{"formula": "La4Ge3", "sg": "I-43d, cubic", "case": "neutral lanthanum self-interstitial (La_{i}), calculated in a cell of 28 atoms", "xc": "r2SCAN", "remark": "doubtful", "density of states within about 0.4 eV of the Fermi level [states/eV per atom]": 0.548}
{"formula": "Mo2RuNi", "sg": "P4/mmm", "case": "Co substituting for Ni, 1 in 8", "xc": "r²SCAN+rVV10", "density of states within about 0.4 eV of the Fermi level [states/eV per atom]": 0.650}
{"formula": "2H-niobium disulphide", "case": "scandium-for-niobium substitution (Sc_{Nb}), doped with 25% scandium", "xc": "rVV10", "density of states within about 0.4 eV of the Fermi level [states/eV per atom]": 0.724}
{"formula": "Ta2NbMo3", "sg": "P4/mmm, tetragonal", "case": "neutral molybdenum antisite on the tantalum site (Mo_{Ta}), calculated in a cell of 24 atoms", "xc": "AM05", "density of states within about 0.4 eV of the Fermi level [states/eV per atom]": 0.689}
{"formula": "RhCo7", "sg": "P-6m2, hexagonal", "case": "aluminum-for-cobalt substitution (Al_{Co}) (site 1 of 3), 1-in-21 replacement", "xc": "optB88-vdW", "density of states within about 0.4 eV of the Fermi level [states/eV per atom]": 1.175, "spin polarisation near the Fermi level [%]": -26.37, "net spin moment of the cell [μB]": 31.49, "largest spin moment on one atom [μB]": 1.610}
{"formula": "Zr5Pb3Te", "sg": "P63/mcm, hexagonal", "case": "neutral zirconium vacancy (V_{Zr}) (7-fold site), calculated in a cell of 36 atoms", "xc": "HSE06", "density of states within about 0.4 eV of the Fermi level [states/eV per atom]": 0.416}
{"formula": "TiMo2Al8", "sg": "Cm, monoclinic", "xc": "LDA", "density of states within about 0.4 eV of the Fermi level [states/eV per atom]": 0.460}
{"formula": "Hf2Ni3CuAl2", "sg": "P3m1, trigonal", "case": "neutral nickel self-interstitial (Ni_{i}), calculated in a cell of 32 atoms", "xc": "PBEsol", "density of states within about 0.4 eV of the Fermi level [states/eV per atom]": 0.557}
{"formula": "AuCuSn2", "sg": "P-1, triclinic", "case": "platinum-for-gold substitution (Pt_{Au}) (site 1 of 2), 1-in-6 replacement", "xc": "PBEsol", "density of states within about 0.4 eV of the Fermi level [states/eV per atom]": 0.340}
{"formula": "V6RuPd", "sg": "Pm-3", "case": "neutral V-on-Ru antisite, 32-atom cell", "xc": "r²SCAN+D3(BJ)", "density of states within about 0.4 eV of the Fermi level [states/eV per atom]": 0.905}
{"formula": "Sr3Ga3Al2", "sg": "P21/m, monoclinic", "case": "neutral gallium vacancy (V_{Ga}) (9-fold site), calculated in a cell of 32 atoms", "xc": "r2SCAN", "density of states within about 0.4 eV of the Fermi level [states/eV per atom]": 0.358}
{"formula": "spinel MgTi2O4", "xc": "LDA", "density of states within about 0.4 eV of the Fermi level [states/eV per atom]": 0.559, "largest spin moment on one atom [μB]": 0.000}
{"formula": "Mo3VS3Te5", "sg": "P1", "xc": "r²SCAN+SOC", "density of states within about 0.4 eV of the Fermi level [states/eV per atom]": 0.311}
{"formula": "TiCoGe", "sg": "P31m, trigonal", "case": "magnesium-for-cobalt substitution (Mg_{Co}), 1-in-9 replacement", "xc": "r2SCAN", "remark": "doubtful: the cells may be in different spin or electronic states, so their differences needn't come from the stated change", "density of states within about 0.4 eV of the Fermi level [states/eV per atom]": 0.498, "spin polarisation near the Fermi level [%]": 16.59, "net spin moment of the cell [μB]": 5.061, "largest spin moment on one atom [μB]": 1.209}
{"formula": "Hf4CN3", "sg": "P4/mmm, tetragonal", "xc": "PBEsol", "density of states within about 0.4 eV of the Fermi level [states/eV per atom]": 0.266}
{"formula": "Si4C3Ge", "sg": "Pmn21", "xc": "v2-sregTM", "density of states within about 0.4 eV of the Fermi level [states/eV per atom]": 0.123}
{"formula": "SrZr2Pt2", "sg": "I4/mmm, tetragonal", "case": "neutral zirconium self-interstitial (Zr_{i}), calculated in a cell of 25 atoms", "xc": "PBEsol", "remark": "doubtful: the average over energy may be far from the value at the Fermi level itself, and can even change the other way", "density of states within about 0.4 eV of the Fermi level [states/eV per atom]": 0.648}
{"formula": "LiCaSi2", "sg": "Pnma", "case": "Mg substituting for Li, 25% Mg", "xc": "PBEsol", "density of states within about 0.4 eV of the Fermi level [states/eV per atom]": 0.257}
{"formula": "IrB3", "sg": "P63/mmc, hexagonal", "case": "neutral boron vacancy (V_{B}) (6-fold site), calculated in a cell of 32 atoms", "xc": "optB88-vdW", "density of states within about 0.4 eV of the Fermi level [states/eV per atom]": 0.375}
{"formula": "Sc2Ir3Sn2", "sg": "R3m, rhombohedral", "xc": "MS2", "density of states within about 0.4 eV of the Fermi level [states/eV per atom]": 0.399}
{"formula": "Hf4Ta2NbC7", "sg": "C2/m", "xc": "PBEsol", "density of states within about 0.4 eV of the Fermi level [states/eV per atom]": 0.255, "energy of mixing from Hf4Nb3C7 and Hf4Ta3C7 in the C2/m structure [meV/atom]": -0.932}
{"formula": "CsYbCoS3", "sg": "Cmcm, orthorhombic", "xc": "r2SCAN", "remark": "doubtful: it relaxed to a cell whose proportions differ from the given one's by over 8%", "density of states within about 0.4 eV of the Fermi level [states/eV per atom]": 0.785, "spin polarisation near the Fermi level [%]": -67.25, "largest spin moment on one atom [μB]": 2.410}
{"formula": "monteponite (cadmium(II) oxide)", "case": "tellurium-for-cadmium substitution (Te_{Cd}), doped with 12.5% tellurium", "xc": "r2SCAN", "density of states within about 0.4 eV of the Fermi level [states/eV per atom]": 0.080}
{"formula": "Mg4Pd9AuP4", "sg": "Cmmm, orthorhombic", "case": "mid pair", "xc": "HSE06", "density of states within about 0.4 eV of the Fermi level [states/eV per atom]": 0.182}